DFT results

Calculations on the Fe₃B₂ (101) surface (#127) (3.8 Å thick film) with HSE (remark: doubtful: it includes the strain energy of another functional's geometry) yield a surface energy of 2.85 J/m2.
Calculations on AgScSrTe₂Se (#36) with PET-OMat-S+D3(BJ) (machine-learned potential) yield a formation energy of -1.20 eV/atom.
Calculations on Pt₆Y₂P (#12) with optB88-vdW yield a density of states within about 0.4 eV of the Fermi level of 0.382 states/eV per atom.
With MACE-MPA-0 (machine-learned potential), we obtain for SnAg₂La (#194) a bulk modulus of 70 GPa.
Calculations on substitutional arsenic on the sulfur site (As_{S}) (5-fold site) in Na₂GeS₃ (#14) (site fraction 1/12) with HISS yield a calculated widest gap near the Fermi level of 1.742 eV, a calculated gap between filled and empty levels of 1.742 eV, a net spin moment of the cell of 1 μB and a largest spin moment on one atom of 0.402 μB.
Calculations on the (010) surface of CdGePAs (Cc) (16.5 Å film) with HSEsol yield a calculated smallest direct gap of 1.532 eV.
Calculations on La2FeRhGe4 (Pm) with SCAN+rVV10 yield a density of states within about 0.4 eV of the Fermi level of 0.425 states/eV per atom.
Calculations on Zn₂Ni₆C (#225) with PET-OMat-S (machine-learned potential) (remark: without LO-TO splitting) yield a highest zone-center phonon of 657 cm-1.
With r²SCAN, we obtain for Sc₅PBiAs₃ (#44) a volume of 21.5 Å³/atom.
With r²SCAN, we obtain for zinc monoselenide a lattice constant a of 17.00 Å. Experimentally, it has a = 5.666 Å (zincblende (B3)).
Calculations on Hf₃PTe₃ (#11) with r²SCAN+SOC (remark: doubtful: it includes the strain energy of another functional's geometry) yield a formation energy of -1.06 eV/atom.
With HSE, we obtain for yttrium monoaluminate (#26) a lattice constant a of 3.452 Å, a lattice constant b of 5.703 Å, a lattice constant c of 5.543 Å, a density of 4.987 g/cm³, a mean distance to the nearest neighbour of 1.910 Å and a shortest distance between two atoms of 1.785 Å. When YAlO3 (orthorhombic, Pnma) is measured, the density is 5.35 g/cm³ (single crystal, undoped).
Calculations on substitutional lead on the silicon site (Pb_{Si}) in Cu₂HfSi₂ (#139) (site fraction 1/10) with r²SCAN+SOC yield a substitution energy of 2.70 eV.
Calculations on the (100) surface of Ag2CdGeS4 (I-42m) (8.4 Å film) with r²SCAN yield a surface energy of 0.76 J/m2.
With HSE, we obtain for neutral antisite arsenic on the tellurium sublattice (As_{Te}) (site 2 of 2) in Sc₆GeAs₂Te₃ (#2) (relative to the pure elements, supercell of 36 atoms) (remark: doubtful: it includes the strain energy of another functional's geometry) a formation energy of -0.20 eV.
With GGA-PBEsol, we obtain for the TlBa₂PCl₂ (112̄0) surface (#187) (8.9 Å thick film) an electron affinity of 2.39 eV.